Computed values

* IrGe/GaN(0001) contact: r²SCAN with HSE06 band edges (remark: this method failed its lab check) Schottky barrier height for electrons 1.30 eV, Schottky barrier height for holes 1.85 eV
* amorphous Sm0.6Al0.4O1.5 on 4H-SiC: r²SCAN with hybrid band edges (remark: a learned potential made the glass; 4f levels left out) valence band discontinuity ΔEv (positive if higher in the semiconductor) 2.334 eV
* trigonal CaO2H2(0001)/cubic YNiBi(110) interface: r²SCAN+rVV10 with HSE06 band edges valence band discontinuity ΔEv (positive if higher in the film) -5.29 eV, conduction band discontinuity ΔEc (positive if higher in the film) 0.63 eV
* Ir2Si/Cd2SeTe(110) contact: r²SCAN energy per unit interface area 1.20 J/m2
* cubic SrF2(111) deposited on cubic RuAl(111): r²SCAN+rVV10 (remark: this method missed its lab check) out-of-plane static εr of the film 6.39
* SrO(110) with a W(110) overlayer: r²SCAN+rVV10 equilibrium interface separation deq 2.30 Å
* Y0.5Bi0.5ScO3/CaHf0.25Ti0.75O3 on NaTaO3(001): a dielectric-dependent hybrid + spin-orbit coupling (remark: this method failed a lab check: barrier for electrons) conduction band discontinuity ΔEc (positive if higher in the second layer) -1.236 eV
* Sr-ended SrSnO3(010) with a Cu(001) overlayer: r²SCAN+rVV10 with HSE06 band edges Schottky barrier height for electrons 0.57 eV